Computed values

## bare Cu(111), reaction HfCp(NMe2)3 → Hf(C5H5)(NMe2)2* + NMe2* (HfCp(NMe2)3 = (cyclopentadienyl)tris(dimethylamido)hafnium) at a full inhibitor layer of acetylacetone (enol) (bound by Hacac → C5H7O2* + ½ H2; 2.7 per nm²), 1.48 nm² cell, gas at 10 Pa
transition-state theory on r2SCAN+rVV10 results
remark: not checked against measurements; a structure isn't fully relaxed; from a constrained structure, not a true saddle; the final products' energy is unknown; the inhibitors move aside, over an unknown barrier; with estimated vibrations
log10 of the site-normalised net rate (s⁻¹) at 150 °C, parallel reactions not considered: -23.9
log10 of the site-normalised net rate (s⁻¹) at 250 °C, parallel reactions not considered: -20.4
log10 of the site-normalised net rate (s⁻¹) at 350 °C, parallel reactions not considered: -18.0

## quartz (silicon(IV) oxide) in #154, interstitial H (Hᵢ), charge 0, spin 1/2, about C2 symmetry, nucleus: Si with 4 O at 1.61 to 1.62 Å, 2.47 Å from the atom with the most spin, mean of 2 alike
HSE06 results
remark: this charge is never the stable one; the isotropic part lacks core polarization
²⁹Si Fermi contact term: 3.85 MHz
silicon-29 dipolar hyperfine coupling constant (A∥ − A_iso)/2: -0.60 MHz